{"formula": "P hopping along Ge(for Si³⁺)-O-Si⁴⁺ at a Si(001)/SiO2 interface, model B (across 2: Si-O-Si 125°) at -1.2% strain", "xc": "HSE06 (VASP, on relaxed structures, arrangements: 3)", "ΔE_f referenced to the same atom in the Si crystal [eV]": 3.16, "site energy difference (final site minus initial site) [eV]": 1.34}
{"formula": "Ga for Si in plane 3 (site 2, with 1 Ge and 3 Si as neighbours) at a contact of amorphous Ti0.33(Si,Ge)0.67 on Si0.5Ge0.5, sample 4", "xc": "HSE06 + spin-orbit coupling", "segregation energy relative to the bulk [eV]": -0.693, "electron injection barrier shift [eV]": 0.504}
{"formula": "In for Si in plane 2 (site 1, with 1 Ti and 4 Si as neighbours) at a contact of amorphous Ti0.50Si0.50 on Si, sample 3", "xc": "r2SCAN (VASP, relaxed)", "segregation energy relative to the bulk [eV]": -1.29, "electron injection barrier shift [eV]": 0.191, "change in volume relative to the undoped structure [Å³]": 10.2}
{"formula": "wide sample 3 of the Si0.5Ge0.5/amorphous Ti0.50(Si,Ge)0.50 interface with Sb in place of Si at site 1 of layer 5 (surrounded by 3 Ge and 1 Si)", "xc": "r2SCAN meta-GGA", "change in volume relative to the undoped structure [Å³]": 8.63, "energy left over after taking out the dopant atom [eV]": 2e-05, "magnitude of the volume change remaining once the dopant is removed [Å³]": 0.058}
{"formula": "oxygen on Pd(111) at +1% strain", "xc": "PET-MAD (a learned potential)", "E_ads(O) at 1/4 ML [eV]": -2.30, "differential O chemisorption energy (1/4 → 1/2 ML) [eV]": -1.67, "adsorption energy of oxygen on increasing the coverage from 1/2 to 1 ML [eV]": -0.3, "ω_⊥ of adsorbed O at θ = 1/4 ML [1/cm]": 455}
{"formula": "Σ5(310) tilt boundary in molybdenum with carbon occupying interstices 1 and 2 and sulfur replacing the large-volume host atom", "xc": "PET-MAD (a learned potential)", "ΔE_seg per defect [eV]": -1.18, "grain-boundary free volume [Å]": 1.77}
{"formula": "As_Si point defect with 4 Ti, 2 Ge and 2 Si neighbours in amorphous Ti0.33(Si,Ge)0.67 at its contact with the Si0.5Ge0.5 substrate (site 7 of sample 4)", "xc": "PET-MAD (a learned potential, unrelaxed)", "segregation energy relative to the bulk [eV]": -0.479}
{"formula": "S for Ge in the film (site 8, with 4 Ti and 2 Ge as neighbours) at a contact of amorphous Ti0.50(Si,Ge)0.50 on Si0.5Ge0.5, wide sample 3", "xc": "a tunnelling model on r2SCAN (VASP, relaxed, k points: 3)", "log₁₀[ρ_c/(Ω cm²)]": -8.98}
{"formula": "arsenic dopant replacing silicon at site 3 of atomic plane 3 (coordinated by 4 Si) at the interface between silicon and amorphous Co0.50Si0.50, sample 2", "xc": "r2SCAN (VASP, relaxed, force limit: 0.01)", "segregation energy relative to the bulk [eV]": -0.715, "electron injection barrier shift [eV]": -0.582, "change in volume relative to the undoped structure [Å³]": 2.58}
{"formula": "substitutional Al on Si site 6 (9 Ti neighbors) in the amorphous Ti0.62Si0.38 contact film on Si (sample 2)", "xc": "r2SCAN meta-GGA", "change in volume relative to the undoped structure [Å³]": 1.58, "energy left over after taking out the dopant atom [eV]": 0.00052, "magnitude of the volume change remaining once the dopant is removed [Å³]": 0.082}
{"formula": "oxygen on Th(111)", "xc": "BEEF-vdW (VASP)", "E_ads(O) at 1/4 ML [eV]": -5.34, "work function change at 1/4 ML [eV]": -0.0055, "ω_⊥ of adsorbed O at θ = 1/4 ML [1/cm]": 341}
{"formula": "Sn-on-Si substitution with 3 Ti, 2 Ge and 1 Si neighbours at the a-Ti0.62(Si,Ge)0.38-on-Si0.5Ge0.5 contact (layer 1, site 1, sample 3)", "xc": "r2SCAN meta-GGA", "change in volume relative to the undoped structure [Å³]": 8.09, "energy left over after taking out the dopant atom [eV]": 0.00028, "magnitude of the volume change remaining once the dopant is removed [Å³]": 0.032}